DFT results

clean (100)-oriented TiN surface, Mo(CO)6 adsorbed on a full inhibitor layer of benzaldehyde (bound by benzaldehyde → benzaldehyde*; 2.2 per nm²), 1.78 nm² supercell by rev-vdW-DF2//r2SCAN+rVV10 (remark: not checked against measurements; its electronic state is in doubt) → molecular adsorption energy, E(surface + molecule) − E(surface) − E(molecule) -0.59 eV
bare amorphous HfO2, reaction Ru(tmm)(CO)3 → Ru(tmm)(CO)2* + CO (Ru(tmm)(CO)3 = tricarbonyl(trimethylenemethane)ruthenium) at a full inhibitor layer of (dimethylamino)trimethylsilane (bound by SiMe3(NMe2) → SiC3H9* + C2H6N*; 0.8 per nm²), 1.19 nm² cell by rev-vdW-DF2//r2SCAN+rVV10 (remark: not checked against measurements; one patch of a glass that a learned potential made) → ETS relative to the separated reactants 0.87 eV, Ea from the adsorbed state 1.72 eV, change in transition-state energy due to the inhibitor (inhibited − uninhibited, most favorable site on each) 0.43 eV, E(adsorbed products) − E(separated reactants) 0.46 eV, net reaction energy with reactants and products at infinite separation 0.70 eV
clean (110) surface of tungsten, reaction [C3H2N2]H* + MoCl5 → [C3H2N2]MoCl4* + HCl at a full inhibitor layer of imidazole (bound by imidazole → C3H3N2* + ½ H2; 6.1 per nm²), surface cell area 1.48 nm², p = 10 Pa by transition-state theory on r2SCAN+rVV10 (remark: not checked against measurements; each molecule is taken to wait as the bound ion; with estimated vibrations) → EA (Arrhenius) for volatile product desorption at 400 °C 0.44 eV, lg(A/s⁻¹), desorption of the gaseous product, T = 400 °C 16.1, decadic logarithm of the rate constant for release of the gaseous product from the surface in s⁻¹ at 400 °C 12.7
amorphous SiO2 with 4.1 OH per nm², reaction O-H* + RuCpEt(CO)2 → O-Ru(C5H5)(CO)2* + C2H6 (RuCpEt(CO)2 = dicarbonyl(cyclopentadienyl)(ethyl)ruthenium) at a full inhibitor layer of bis(dimethylamino)dimethylsilane (bound by SiMe2(NMe2)2 + H* → SiC4H12N* + C2H7N; 2.1 per nm²), 1.45 nm² cell by optB88-vdW//r2SCAN+rVV10 (remark: not checked against measurements; a structure isn't fully relaxed; from a constrained structure, not a true saddle; one patch of a glass that a learned potential made; the slab has a lower form) → ETS relative to the separated reactants 2.57 eV, Ea from the adsorbed state 3.59 eV, change in transition-state energy due to the inhibitor (inhibited − uninhibited, most favorable site on each) 2.73 eV
clean (0001) surface of ruthenium, reaction [C4H9S]* + TiBr4 → Br* + [C4H9S]TiBr3 at a full inhibitor layer of butanethiol (bound by BuSH → C4H9S* + ½ H2; 5.7 per nm²), 1.57 nm² supercell by rev-vdW-DF2//r2SCAN+rVV10 (remark: not checked against measurements; from a constrained structure, not a true saddle; the top may be a constrained point on the way into the layer) → ETS relative to the separated reactants 2.64 eV
clean (100) surface of copper, reaction HfCp(NMe2)3 → C11H22HfN3* + H* (by C-H scission; HfCp(NMe2)3 = (cyclopentadienyl)tris(dimethylamido)hafnium), surface cell area 1.01 nm², p = 10 Pa by transition-state theory on r2SCAN+rVV10 (remark: this method missed its lab check on sticking probabilities; crowded by its periodic images; the adsorbed molecule has a nearly broken bond) → Arrhenius activation energy at 250 °C, relative to the adsorbed state 1.10 eV, log10 of the prefactor of the reaction from the adsorbed state in s⁻¹ at 250 °C 10.3, common logarithm of the forward reaction rate coefficient (per second, from the adsorbed state) at 250 °C -0.3